Computed values

## Cl1 Eu1 F1 [No. 129]
HSE06 results
maximum local spin moment: 6.725 Bohr magnetons